DFT results

unsupported (110) nanosheet comprising 6 cationic layers of t-ZrO$_{2}$ (P42/nmc), indices referred to a 3.6 × 3.6 × 5.2 Å cell, 2 O adsorbed as peroxide per 26 Å² surface cell on each side | r²SCAN+rVV10 (remark: not checked against measurements) | spacing between cation layers 1 and 2 (counted from the surface, mean of both faces): 2.527 Å | spacing between cation layers 2 and 3 (counted from the surface, mean of both faces): 2.543 Å | spacing between cation layers 3 and 4 (counted from the surface, mean of both faces): 2.543 Å
free-standing (101) slab of polar orthorhombic (Pca21) HfO$_{2}$ with 8 cation layers, polar axis: c, adsorbed H$_{2}$O: 1 per face, cell area: 36 Å² | r²SCAN+rVV10 (remark: not checked against measurements; it may have no barrier to the lower form; only metastable) | spacing between cation layers 1 and 2 (counted from the polarization's positive face): 1.504 Å | spacing between cation layers 2 and 3 (counted from the polarization's positive face): 1.933 Å | spacing between cation layers 3 and 4 (counted from the polarization's positive face): 1.804 Å | spacing between cation layers 4 and 5 (counted from the polarization's positive face): 1.856 Å | spacing between cation layers 5 and 6 (counted from the polarization's positive face): 1.845 Å | spacing between cation layers 6 and 7 (counted from the polarization's positive face): 1.907 Å
free-standing (001) slab of monoclinic (P21/c) Hf$_{0.5}$Zr$_{0.5}$O$_{2}$ with 6 cation layers, alternating Hf and Zr planes, -1.5% biaxial strain, clean surfaces | r²SCAN+rVV10 (remark: not checked against measurements) | spacing between cation layers 1 and 2 (counted from the face with the higher vacuum level): 2.680 Å | spacing between cation layers 2 and 3 (counted from the face with the higher vacuum level): 2.671 Å | spacing between cation layers 3 and 4 (counted from the face with the higher vacuum level): 2.667 Å | spacing between cation layers 4 and 5 (counted from the face with the higher vacuum level): 2.672 Å | spacing between cation layers 5 and 6 (counted from the face with the higher vacuum level): 2.675 Å